Simulation summary

Formula & Symmetry & Method & Result \\
\hline
Co5NiP3 & Amm2 & GGA-PBE & average bond length from Co to its 4 closest atoms 2.318 Å \\
Mn4CoIr3Si4 & Pm & DFT-LDA & average bond length from Co to its 4 closest atoms 2.271 Å; average bond length from Ir to its 4 closest atoms 2.352 Å \\
TiV$_{3}$CoPd$_{3}$Si$_{4}$ & Pm & GGA-PBEsol & average bond length from Co to its 4 closest atoms 2.301 Å; average bond length from Pd to its 4 closest atoms 2.387 Å \\